Computed values

## Ta4Ru5Zn intermetallic (P4/mmm, #123), neutral Zn vacancy (V(Zn)), 40 atoms per supercell
r2SCAN+SOC results
electronic DOS in a window of about ±0.4 eV centered on the Fermi energy: 0.768 states/eV per atom

## Co2Ni7 intermetallic (P-31m, #162), (11-20)-oriented surface, film 4.2 angstroms in thickness
HSE06 results
calculated bandgap energy: 0.00 eV

## molybdenum cobalt silicide (Mo2Co3Si4) (Imm2, #44), (0 1 0)-oriented surface, film 5.8 angstroms in thickness
SOGGA results
remark: doubtful: it includes the strain energy of another functional's geometry
surface energy γ: 2.81 J m⁻²

## magnesium tin telluride (MgSn5Te6) (C2/m, #12), (0 1 0)-oriented surface, film 13.2 angstroms in thickness
PBEsol results
surface energy γ: 0.34 J m⁻²

## Ti4WC4N (R-3m), neutral C vacancy (next to 3 Ti and 3 W), 40-atom cell, from the pure elements
r2SCAN results
defect formation energy: 0.10 eV

## YZr3Al8 intermetallic (P3m1, #156)
r2SCAN results
cell parameter a: 5.325 angstrom
lattice parameter c: 8.894 angstrom

## CaY2Se4 (Imma), (110) surface, 14.5 Å film
HSE06 results
mean nearest-neighbour (NN) spacing: 2.827 angstrom
slab thickness between the outermost nuclei: 12.99 angstrom
shortest nearest-neighbor distance: 2.759 angstrom

## Sr2MnS2F2 (P-4m2, #115), neutral Sr-on-Mn antisite (Sr(Mn)), 28 atoms per supercell
PBEsol+DMFT results
maximum long-time d-shell magnetic moment in the paramagnetic phase: 4.708 μB
instantaneous d-shell moment (maximum over sites): 4.740 μB

## lanthanum lutetium oxide (LaLuO3) (P63/mmc, #194), (11-20)-oriented surface, film 3.8 angstroms in thickness
r2SCAN results
calculated bandgap energy: 3.34 eV
lab value: bulk LaLuO3 (perovskite, Pnma): optical gap = 5.6 eV

## Ni3Cu3Al2 (R3m)
HSE06 results
electronic DOS in a window of about ±0.4 eV centered on the Fermi energy: 0.355 states/eV per atom

## CaRuSn (P4/nmm)
HISS results
electronic DOS in a window of about ±0.2 eV centered on the Fermi energy: 0.205 states/eV per atom

## Sc3Ir2Ga3 intermetallic (P31m, #157), La at the Sc position (La(Sc)), sublattice concentration 1/9
r2SCAN results
remark: doubtful: the result may have an error that comes from the set-up or the analysis
average of the 4 shortest interatomic distances from the doping site: 2.986 angstrom